DFT results

| formula | symmetry | case | method | migration barrier (in all three dimensions) [eV] |
|---|---|---|---|---|
| silicon | Fd-3m | diffusion of the Sn_Si-V_Si complex, diamond-cubic, charge state -1, unpaired electrons: 1 | HSE | 1.53 |